Simulation summary

* orthorhombic Sr2Ni3 in Cmce, (110) face, 6.7 Å thick: mBEEF average DOS within approximately ±0.4 eV of the Fermi level 0.973 states/eV per atom